Calculated properties

crystal  system  theory  remark  standard deviation over atoms of the initial-state Ga 1s shift [eV]  lowest initial-state Ga 1s binding-energy shift (relative to their mean) [eV]  highest initial-state Ga 1s binding-energy shift (relative to their mean) [eV]
amorphous In-Ga-O with In:Ga = 3:1  18 Ga atoms, non-defective cell, melt-quench realization 5  r2SCAN  not checked against measurements; a learned potential made the glass  0.25  -0.59  0.28